DFT results

compound  space group  system  method  remark  total magnetic moment per cell [Bohr magnetons]  largest atomic spin magnetic moment [Bohr magnetons]
CdMgTe2  P-4m2  In-for-Cd substitution (In_Cd), 12.5% In substitution  PBE  doubtful: the moment doesn't fit the electron count, so bands are partly filled on this k-mesh  0.894  0.142